Simulation summary

We ran ωB97M-V//ωB97X-D3(BJ) on the gas-phase ion-pair formation e⁻ + W(NtBu)2(NMe2)2 → W(NtBu)2(NMe2)⁻ + NMe2⁺ (rearranged) + e⁻ (remark: not checked against measurements; far from the other functionals) and found that its thermodynamic energy threshold E_thr at 0 K is 8.10 eV.
We ran CCSD(T)//ωB97X-D3(BJ) on the gas-phase ion-pair formation e⁻ + GeCl2(NEtMe) → GeCl(NEtMe)⁺ + Cl⁻ + e⁻ (remark: not checked against measurements) and found that its thermodynamic energy threshold E_thr at 0 K is 6.80 eV.
We ran r2SCAN-D4//ωB97X-D3(BJ) on dissociative electron ionisation of isolated Cr(CO)₅(PH₃) (products: Cr(CO)₅, PH₃⁺, 2 e⁻) (remark: not checked against measurements) and found that its thermodynamic energy threshold E_thr at 0 K is 11.22 eV.
We ran B2GP-PLYP-D3(BJ)//ωB97X-D3(BJ) on the gas-phase dissociative electron attachment e⁻ + ZrCl3(dmae) → ZrCl3 + dmae⁻ (dmae: 2-dimethylaminoethoxo) (remark: not checked against measurements) and found that its thermodynamic energy threshold E_thr at 0 K is 4.06 eV.
When the gas-phase ion-pair formation e⁻ + TaCl3(OiPr)2 → TaCl2(OiPr)2⁺ + Cl⁻ + e⁻ is calculated with B2GP-PLYP-D3(BJ)//ωB97X-D3(BJ) (remark: not checked against measurements), the thermodynamic energy threshold E_thr at 0 K is 6.13 eV.
We ran ωB97M-V//ωB97X-D3(BJ) on the gas-phase dissociative electron attachment e⁻ + Ru(CO)4(NCMe) → Ru(CO)3(NCMe)⁻ (rearranged) + CO (NCMe: acetonitrile) (remark: not checked against measurements) and found that its thermodynamic energy threshold E_thr at 0 K is 0.13 eV.
We ran ωB97M-V//ωB97X-D3(BJ) on gas-phase DEA of Pd(NH₂)(hfac) releasing the hfac⁻ anion and neutral Pd(NH₂) (hfac: hexafluoroacetylacetonato) (remark: not checked against measurements) and found that its thermodynamic energy threshold E_thr at 0 K is -0.96 eV.
When the gas-phase dissociative ionization e⁻ + ZnMe(tBu) → Zn(tBu)⁺ + CH3 + 2 e⁻ is calculated with CCSD(T)//ωB97X-D3(BJ) (remark: not checked against measurements), the thermodynamic energy threshold E_thr at 0 K is 9.64 eV.
We ran CCSD(T)//ωB97X-D3(BJ) on the gas-phase ion-pair formation e⁻ + SiMe3(CF3) → SiMe2(CF3)⁺ + CH3⁻ + e⁻ (remark: not checked against measurements) and found that its thermodynamic energy threshold E_thr at 0 K is 11.27 eV.
When the gas-phase dissociative electron attachment e⁻ + Te(NH2)(OtBu) → Te(NH2) + OtBu⁻ is calculated with CCSD(T)//ωB97X-D3(BJ) (remark: not checked against measurements), the thermodynamic energy threshold E_thr at 0 K is 0.62 eV.
When the gas-phase dissociative electron attachment e⁻ + FeCp(CO) → Fe(CO)⁻ + Cp is calculated with CCSD(T)//ωB97X-D3(BJ) (remark: not checked against measurements; some of this molecule's thresholds have a large triples correction), the thermodynamic energy threshold E_thr at 0 K is 3.20 eV.
We ran r2SCAN-D4//ωB97X-D3(BJ) on the gas-phase dissociative electron attachment e⁻ + CrO2(OiPr)2 → CrO2(OiPr)⁻ + OiPr (remark: not checked against measurements; the double hybrid and the other functionals disagree) and found that its thermodynamic energy threshold E_thr at 0 K is 1.29 eV.